{"compound": "rhombohedral BaTiO3", "space_group": "R3m", "system": "Zn on Ba's site", "method": "DFT-HSE06", "nearest-neighbour Zn–O distance, charge state 0 [angstrom]": 2.03, "Zn dopant offset from the lattice site at q = 0 [angstrom]": 1.14}